Computed values

According to r²SCAN+U, Mg2TaVO6 (R3) has an energy separation to the next valence band of the same spin of 0.05 eV. According to r²SCAN+rVV10, Th4BTe2Se (P2/m) has a nearest-neighbour Th–B distance of 2.70 Å, a nearest-neighbour Th–Se distance of 2.95 Å and a nearest-neighbour Th–Te distance of 3.16 Å.